DFT results

Within HSE06 ΔSCF, the mean line of the regular Si atoms inside the amorphous SiO2 in a stack of (001)Si/SiO₂ structure (model no. 3) (remark: one small model of the interface; the frozen core made Si's shifts 12% too large in test molecules; includes this model's interface dipole) is found to have a Si 2p binding energy shift relative to the average inside the Si layer of 4.18 eV.